Simulation summary

Formula  Space group  Case  Theory  Remark  Result
Mg2BeCd3Te6  #156  neutral Te_Be center, vs. pure elements, 48 atoms/cell  GGA-PBEsol  -  defect formation energy 1.19 eV
SrTaIr2Al  #119  (100) surface, 4.2 Å thick  r2SCAN meta-GGA  -  surface energy 1.55 J/m2
Ti2Mo3  #166  -  rVV10  doubtful: it includes the strain energy of another functional's geometry  energy of formation -0.13 eV/atom
Zr2PdH2  #139  (100) surface, 7.9 Å thick  HSE12s+SOC  -  computed band gap 0.00 eV